Calculated properties

a (110)-oriented zinc-blende BiGa surface (11.2 Å film) was studied in r²SCAN+rVV10 (remark: doubtful: it includes the strain energy of another functional's geometry), where its surface energy per unit area equals 0.52 J/m².
A free-standing 2D crystal of rhombohedral GeBiInTe4 (R3m) (2 layers) was studied in rev-vdW-DF2, where its avg. NN distance r_NN equals 2.966 Å, its vertical height h between the lowest and highest atoms equals 24.80 Å and its mean interlayer spacing ⟨d⟩ equals 13.85 Å.